Q: What does optB86b-vdW give for NbMoSe3S (P3m1)?
A: The density of states at the Fermi level is 0.490 states/eV per atom.

Q: What does r2SCAN meta-GGA give for double perovskite Ba2LuNbO6?
A: The calculated energy gap is 3.5 eV.

Q: What does MACE-MPA-0 (machine-learned potential) give for the lead zirconium tantalum oxide Pb2ZrTaO6 (P4/mmm, tetragonal) (at p = 8 GPa)?
A: The atomic volume is 14 Å^3/atom.

Task: estimate the DFT (PBE) result for MgLa2Ni2 intermetallic (P4/mbm, tetragonal) (-1% isotropic strain within the (001) plane) (remark: doubtful).
Answer: electronic DOS in a window of about ±0.2 eV centered on the Fermi energy 0.722 states/eV per atom